DFT results

C5N4 (I-4, tetragonal)
functional: DFT (r2SCAN)
heat of formation: 0.4 eV/atom

Li2GeTe3 (Cmc21)
functional: HSEsol
heat of formation: -0.6 eV/atom

chalcopyrite BeGeAs2
functional: r2SCAN+rVV10
heat of formation: -0.2 eV/atom

Ba8AuN4 (R-3m)
functional: r2SCAN+rVV10
heat of formation: -0.7 eV/atom

ZrCu2Te3 (C2/m, monoclinic)
functional: r2SCAN+rVV10
heat of formation: -0.6 eV/atom

Au2Sr2Ba (P2_1/m, monoclinic)
functional: DFT (r2SCAN)
heat of formation: -0.7 eV/atom

Ti2ZrN2 (P-3m1, trigonal)
functional: DFT (r2SCAN)
heat of formation: -1.5 eV/atom

Sn2BaP2 (R-3m, rhombohedral)
functional: r2SCAN+rVV10
heat of formation: -0.6 eV/atom

HgCuAgGeSe4 (I-4, tetragonal)
functional: r2SCAN+rVV10
heat of formation: -0.3 eV/atom

NiLa2N (Cmcm, orthorhombic)
functional: DFT (r2SCAN)
heat of formation: -0.9 eV/atom

InBi3O7 (C222_1, orthorhombic)
functional: r2SCAN+rVV10
heat of formation: -1.3 eV/atom

MgPd6Tl (Fm-3m)
functional: DFT (r2SCAN)
heat of formation: -0.3 eV/atom

Co3Mo2Si (P6_3/mmc, hexagonal)
functional: r2SCAN+rVV10
heat of formation: -0.2 eV/atom

Ta2Zn3O8 (C2/c, monoclinic)
functional: DFT-PBEsol
heat of formation: -2.2 eV/atom

MgSb4Se7 (P-3m1, trigonal)
functional: DFT (r2SCAN)
heat of formation: -0.5 eV/atom

Fe4ErGe2 (Pnnm, orthorhombic)
functional: DFT (r2SCAN)
heat of formation: -0.3 eV/atom